Calculations on α-europium(II) metaborate with r2SCAN and HSE06 yield a highest polar longitudinal frequency of 1591 cm-1. With r2SCAN, we obtain for CrN4Zn3 (Pmn21, No. 31) a highest polar longitudinal frequency of 864 cm-1. With r2SCAN, we obtain for CaH4Rb2 (I4/mmm, No. 139) a highest polar longitudinal frequency of 1231 cm-1. With r2SCAN+U and HSE06, we obtain for BaF6MgV (P-31c, No. 163) a highest polar longitudinal frequency of 529 cm-1. With r2SCAN, we obtain for Ca2NbO6Rh (P21/c, No. 14) a highest polar longitudinal frequency of 742 cm-1. Calculations on CaWO4 (P2/c) with r2SCAN yield a highest polar longitudinal frequency of 926 cm-1. Calculations on AlCdCl4 (P-1, No. 2) with r2SCAN and r2SCAN+rVV10 yield a highest polar longitudinal frequency of 536 cm-1. With r2SCAN+U and HSE06, we obtain for Ba3Zr2MoO9 (C2/m) a highest polar longitudinal frequency of 785 cm-1. With r2SCAN, we obtain for BaS3O9 (P21) a highest polar longitudinal frequency of 1346 cm-1. With r2SCAN, we obtain for N2TeTh2 (I4/mmm, No. 139) a highest polar longitudinal frequency of 612 cm-1. Calculations on SiP2O7 (P21/c) with r2SCAN yield a highest polar longitudinal frequency of 1309 cm-1. With r2SCAN+U and HSE06, we obtain for BaCr2FeO8 (C2/m, No. 12) a highest polar longitudinal frequency of 978 cm-1.